## Q³ α-cristobalite SiO2(101) surface (4.9 SiOH nm⁻²), band of the O-C stretch of CH3 bonded to O (mixed with the skeletal bend at Hf bonded to five O; the 3rd highest in wavenumber of 3 such; one mode per cell) at the reacting site after the step O-H* + Hf(OMe)4 → O-Hf(OMe)3* + MeOH, 1.6 nm² cell
PBEsol results
remark: the product may have lower forms
mean internuclear distance r of the bonds taking part in the stretch: 1.422 Å

## otherwise H-passivated (110) surface of Si, band of the Ge-Si stretch of SiH2 bonded to Cl and Ge (mixed with the motion of the slab's own bonds; one mode per cell) at the reacting site after the step SiH2Cl2(g) → SiH2Cl* + Cl* (at two bonded surface atoms (bare Ge and bare Ge)), 1.3 nm² cell
r²SCAN+rVV10 results
remark: the product may have lower forms
mean internuclear distance r of the bonds taking part in the stretch: 2.393 Å
interatomic force constant along the bond axis, from the Cartesian Hessian: 8.0 eV/Å²

## β-Si3N4(0001) with 6.0 NH2 and 6.0 NH per nm², band of the N-H stretch of weakly hydrogen-bonded NH bonded to two Si (one mode per cell) at the reacting site before the step N-HfCl3* + NH3 → N-HfCl2(NH2)* + HCl (earlier: HfCl4 binds at N-H and loses Cl as HCl), 1.5 nm² cell
rev-vdW-DF2 results
mean internuclear distance r of the bonds taking part in the stretch: 1.034 Å

## (2×1)-reconstructed Si0.5Ge0.5(100) surface with each dimer atom capped by a single H, band of the Si-H stretch of SiH bonded to two Ge and Si (mixed with the Si-H stretch of SiH bonded to Ge and two Si; 2 modes per cell), 1.2 nm² cell
r²SCAN+rVV10 results
remark: one random arrangement of the alloy
mean internuclear distance r of the bonds taking part in the stretch: 1.492 Å
interatomic force constant along the bond axis, from the Cartesian Hessian: 16.2 eV/Å²
share of the assigned vibration in the band: 68 %

## hydroxylated m-HfO2(-111) surface (OH coverage: 2.3 nm⁻² terminal, 2.3 nm⁻² bridging), band of the O-H stretch of OH bonded to Hf (one mode per cell) at the reacting site before the step OH* + aniline → NHPh* + H2O, 1.3 nm² cell
r²SCAN+rVV10 results
mean internuclear distance r of the bonds taking part in the stretch: 0.961 Å
interatomic force constant along the bond axis, from the Cartesian Hessian: 49.7 eV/Å²

## H/Ge(100)-(2×1) at 1 ML coverage (one H on each dimerized Ge), band of the Hf-N stretch of N bonded to two C and Hf (mixed with the rock of CH3 bonded to N; the lower in wavenumber of 2 such; one mode per cell) at the reacting site after the step Ge-H* + Hf(NEtMe)4 → Ge-Hf(NEtMe)3* + HNEtMe, 1.3 nm² cell
rev-vdW-DF2 results
remark: the product may have lower forms
mean internuclear distance r of the bonds taking part in the stretch: 2.015 Å

## hydroxylated bixbyite Y2O3(111), with 3.1 bridging OH per nm², band of the O-H stretch of OH bonded to three Y (6 modes per cell), 1.9 nm² cell
r²SCAN+rVV10 results
mean internuclear distance r of the bonds taking part in the stretch: 0.961 Å
interatomic force constant along the bond axis, from the Cartesian Hessian: 50.1 eV/Å²

## hydroxylated α-Al2O3(0001), with 15.3 bridging OH per nm², band of the O-H stretch of hydrogen-bonded OH bonded to two Al (the higher in wavenumber of 2 such; one mode per cell) at the reacting site after the step O-H* + Hf(MeCp)2Me(OMe) → O-Hf(MeCp)2(OMe)* + CH4, 1.4 nm² cell
r²SCAN+rVV10 results
remark: the product may have lower forms
mean internuclear distance r of the bonds taking part in the stretch: 0.964 Å
interatomic force constant along the bond axis, from the Cartesian Hessian: 46.9 eV/Å²
H-bond contact distance between H and C: 2.17 Å

## (10-10) face of AlN whose topmost Al atoms each carry one NH2 and whose topmost N atoms each carry one H, band of the C-H stretch of CH3 bonded to N (the 3rd highest in wavenumber of 3 such; one mode per cell) at the reacting site after the step N-H* + Hf(NMe2)4 → N-Hf(NMe2)3* + HNMe2, 0.9 nm² cell
rev-vdW-DF2 results
remark: the product may have lower forms
mean internuclear distance r of the bonds taking part in the stretch: 1.116 Å